DFT results

1. tetragonal NiCo2Te4 [#141], neutral cobalt vacancy (V_Co), calculated in a cell of 28 atoms: r2SCAN density of states within about 0.4 eV of the Fermi level 0.498 states/eV per atom
2. tetragonal Fe5Pt4Pd (110) [#123], 3.8 Å thick film: PBEsol+DMFT largest lasting moment of a d shell in the paramagnet 2.901 μB, largest instantaneous moment of a d shell 3.014 μB